Computed values

According to r2SCAN+U, Cu3NiO6 (Cmmm) has a V/N of 9.8 Å³/atom.
At the DFT-r2SCAN level, Na2CaThF8 (I-4m2) shows a V/N of 13.9 Å³/atom.
At the r2SCAN+rVV10 level, C32H28CuN4O8 (P-1) shows a V/N of 9.2 Å³/atom.
According to DFT-r2SCAN, LaSc3Cu8 (P3m1) has a V/N of 15.6 Å³/atom.
According to DFT-r2SCAN, PdAuGa3 (Immm) has a V/N of 17.0 Å³/atom.
At the r2SCAN+U level, Na3UI2Cl6 (C2/m) shows a V/N of 32.2 Å³/atom.
According to r2SCAN+rVV10, Rb2ThPuS4 (P2/m) has a V/N of 28.7 Å³/atom.
At the r2SCAN+U level, Ra4AcMn3O12 (R-3m) shows a V/N of 15.5 Å³/atom.
At the DFT-r2SCAN level, CsCm2F8 (C2/m) shows a V/N of 16.1 Å³/atom.
According to r2SCAN+rVV10, Ba12In3O4 (Im-3) has a V/N of 34.7 Å³/atom.
At the DFT-r2SCAN level, ScRhSb (Pnma) shows a V/N of 19.2 Å³/atom.
At the DFT-r2SCAN level, ScAg6Zn8 (R-3) shows a V/N of 16.6 Å³/atom.
At the r2SCAN+rVV10 level, CsRbK2OI2 (I4mm) shows a V/N of 37.5 Å³/atom.
At the DFT-r2SCAN level, La2MnNi9 (P4/mmm) shows a V/N of 13.8 Å³/atom.
According to DFT-r2SCAN, TaRh2Cu (Fm-3m) has a V/N of 14.2 Å³/atom.
At the DFT-r2SCAN level, Pd2Pt6Zn (P42/mnm) shows a V/N of 14.9 Å³/atom.